{"formula": "Co2PtNi", "sg": "Pmmm", "case": "neutral C interstitial, 32-atom cell, from the pure elements", "xc": "GGA-PBEsol", "E_f [eV]": 1.3}
{"formula": "tetragonal Mo2Zr", "sg": "No. 141", "case": "neutral Zr on the Mo site, -0.8% biaxial (001) strain, 24-atom supercell, Zr-rich conditions", "xc": "GGA-PBEsol", "E_f [eV]": 0.5}
{"formula": "hexagonal GaTi2As3", "sg": "No. 187", "case": "neutral native Ga interstitial, 24-atom cell, chemical potentials of the pure elements", "xc": "GGA-PBEsol", "remark": "doubtful: the cells may differ in a second way, such as a distortion that only some of them made, so their differences needn't come from the stated change", "E_f [eV]": 0.2}
{"formula": "monoclinic AgYLiP2", "sg": "No. 10", "case": "neutral interstitial N atom, 30-atom cell, chemical potentials of the pure elements", "xc": "MACE-MPA-0 (machine-learned potential)", "E_f [eV]": 0.4}
{"formula": "Cu", "sg": "Fm-3m", "case": "neutral H interstitial, 27-atom cell, from the pure elements", "xc": "SCAN", "remark": "doubtful: it includes the strain energy of another functional's geometry", "E_f [eV]": 0.4}
{"formula": "trigonal ordered Cd0.5Zn0.5S", "sg": "No. 156", "case": "neutral interstitial Li atom, 36-atom cell, chemical potentials of the pure elements", "xc": "r²SCAN", "remark": "doubtful", "E_f [eV]": 0.3}
{"formula": "monoclinic Zn4ScNaN4", "sg": "No. 10", "case": "neutral vacant N site (next to 1 Na, 2 Sc and 4 Zn), 30-atom cell, chemical potentials of the pure elements", "xc": "r2SCAN+D3(BJ)-ATM", "remark": "doubtful: it includes the strain energy of another functional's geometry", "E_f [eV]": 2.6}
{"formula": "monoclinic Mg6O5S", "sg": "No. 10", "case": "neutral vacant Mg site (site 2 of 4), 24-atom cell, chemical potentials of the pure elements", "xc": "PBE+D3", "remark": "doubtful: it includes the strain energy of another functional's geometry", "E_f [eV]": 6.0}